Computed values

GW (G₀W₀@r2SCAN) predicts that triclinic C$_{20}$H$_{14}$N$_{4}$ [P-1, no. 2] has a theoretical band gap of 3.86 eV.